Calculated properties

crystal; system; method; remark; reactant adsorption energy (negative if bound) [eV]
(111) surface of silicon with every outermost atom terminated by a single hydrogen atom; etch step (*Si)3Si• + BCl3(g) → (*Si)3SiCl + BCl2(g) (the dangling bond taking Cl from BCl3), simulation cell of 1.15 nm²; r2SCAN+rVV10; "not checked against measurements; a state is metallic, and so sensitive to the k-mesh"; -0.47